First-principles data

| Compound | Case | Theory | Remark | Shortest C(adsorbate)-Mo(surface) bond length [Å] |
|---|---|---|---|---|
| benzene adsorbed on bare Mo(110) | adsorbed without dissociation, 0.89/nm² | vdW-DF2 | - | 2.35 |
| SiPh(OMe)3 adsorbed on bare β-Mo2N(001) | adsorbed without dissociation, 0.69/nm² | rev-vdW-DF2 | the surface is metastable, as it has a lower form | 2.21 |